Crystal  Space group  Case  Theory  Remark  Result
single quintuple layer of Al2Se2Te in the α-In2Se3 type with Se-Al-Se-Al-Te atomic sheets from the bottom  -  initialized polar with the tetrahedrally coordinated metal underneath the octahedrally coordinated one, then relaxed  PBEsol with spin-orbit coupling  not checked against measurements; rough, as the gap is nearly or fully closed  Ev(Γ) vs. top-surface vacuum level -4.836 eV; conduction band minimum at Γ relative to the top vacuum level -4.813 eV
germanium (Ge)  -  substitutional Nb, q = +1, Nb relaxed off-site to a vacancy–interstitial-like geometry, no electron–phonon scattering, defect density 1e20 cm⁻³  PBEsol (partly with r²SCAN force constants) + T-matrix and Boltzmann transport  the same calculation in r2SCAN missed its lab check on dopants that give free carriers; rough, as its electronic state depends on the k-points; the host's gap nearly or wholly closes in this functional; rough, as an atom is too loosely held to be harmonic; the force constants are rough; sensitive to a small gap between the defect's levels  defect contribution to the mean phonon scattering rate at 0.5 THz 0.31 ns⁻¹; defect contribution to the mean phonon scattering rate at 1 THz 150 ns⁻¹; defect contribution to the mean phonon scattering rate at 1.5 THz 56 ns⁻¹; defect contribution to the mean phonon scattering rate at 2 THz 110 ns⁻¹; defect contribution to the mean phonon scattering rate at 3 THz 150 ns⁻¹; defect contribution to the mean phonon scattering rate at 4 THz 220 ns⁻¹
magnesium oxide (MgO)  -  Li replacing Mg, charge 0, spin 1/2, about C4v symmetry, nucleus: Mg with 6 O at 2.06 to 2.14 Å, 2.14 Å from the atom with the most spin, mean of 4 alike  PBEsol on HSE06 geometries  HSE06, which gave the structure, may spread the hole too far; the isotropic part lacks core polarization  isotropic hyperfine constant a(²⁵Mg) 1.57 MHz; axial component b of the ²⁵Mg hyperfine tensor (A∥ = A_iso + 2b) -0.06 MHz
amorphous In-Zn-O with In:Zn = 1:3  -  O atom (of a hydroxyl; neighbours In at 2.10 Å (which has 6 O), In at 2.20 Å (5 O), In at 2.32 Å (6 O); H at 0.973 Å; 0.97 Å from the defect) at interstitial H (charge +1; as a hydroxyl; nearest metals Zn at 2.3 Å, In at 2.5 Å, In at 2.5 Å, In at 2.7 Å and In at 2.8 Å)  r²SCAN with a full core hole  such values missed their lab check; a learned potential made the glass  O K-edge absorption onset shift relative to the same atom without the defect 2.20 eV; ΔE_centroid (O K-edge XAS, relative to the same atom without the defect) 0.94 eV
Cd-doped GaSb (F-43m, 6.25% of Ga sites substituted, 1.1×10²¹ cm⁻³)  -  periodically repeated neutral impurity, at the pure host's r2SCAN+rVV10 lattice constants, SOC not included  r²SCAN  not checked against measurements  height of the valence-band maximum (VBM) above the Fermi energy 0.361 eV; εc − εF 0.844 eV
Cl-doped amorphous In-Ga-O (one Cl_O, In:Ga = 1:5)  -  avg. over sites  HISS + transition-state theory with r²SCAN prefactors  a learned potential made the glass; not checked against measurements; a lower hop is often missed; one hop doesn't show how mobile it is  log₁₀ of the minimum-barrier Cl site-to-site hop rate (per s), charge +1, at 100 °C -17.4; log₁₀ of the minimum-barrier Cl site-to-site hop rate (per s), charge +1, at 250 °C -8.7; log₁₀ of the minimum-barrier Cl site-to-site hop rate (per s), charge +1, at 400 °C -3.8
V_Si + 4 H near the Si3N4/Si(001) interface  -  at a depth of 1.2 Å in the Si from interface 1  HISS  one site in one model; one charge is only metastable; the same calculation in HSE06 missed its lab check  energy of the +1/0 charge transition level above the valence-band maximum of silicon -0.18 eV
Hf(NH2)I(a) → Hf(NH2)(a) + I(a) on HfN(100)-Hf/N  -  -  rev-vdW-DF2  this method missed its lab check; close to its periodic image, so may depend on the cell's size; no saddle was found on the path; the top lies below the separated reactants or products  energy barrier of the proposed pathway from the adsorbed reactant 0.75 eV
hafnium oxide (HfO2)  Pca21  Zr replacing Hf next to Ti replacing Hf, charge -1, spin 1/2, about C1 symmetry, nucleus: O with 2 Hf at 2.02 to 2.10 Å and 1 Ti at 2.10 Å, 2.1 Å from the atom with the most spin  r²SCAN on HSE06 geometries  the electron may be partly the host's own  ¹⁷O quadrupolar coupling constant CQ 1.43 MHz; net unpaired spin inside the atomic Voronoi polyhedron 0.007 electrons
HfZrO4  Pc  Al on Zr's site next to interstitial H, net spin 1 μB at charge -1 and 0 μB at charge -2, in a metastable form at charge -1  DD-r²SCAN  one charge is never the lowest (negative U); the host also self-traps holes; such barriers missed their lab check, and real ones can be far lower  Eb,p (classical, CC diagram, q = -2 before capture) 0.26 eV; Marcus barrier for valence-band hole capture by the -2 charge state 0.05 eV
initially bare (10-10) surface of GaN after replacing 3.0 N per nm² with 3 F each  -  0.99 nm² surface cell  rev-vdW-DF2//r²SCAN+rVV10  -  vacuum level offset between the modified and unmodified surfaces (modified minus unmodified), referenced to the bulk-like region of the slab 3.10 eV
Se-doped BP (F-43m, 6.25% of P sites substituted, 2.7×10²¹ cm⁻³)  -  periodically repeated neutral dopants, lattice constants fixed at the undoped r2SCAN values, no SOC  HSE06 on r²SCAN geometries  not checked against measurements  εF − εc for rigid undoped-host bands at matched electron concentration 0.476 eV; rigid-band DOS at EF of the host at the same n-type carrier concentration 9.5e+21 per eV per cm³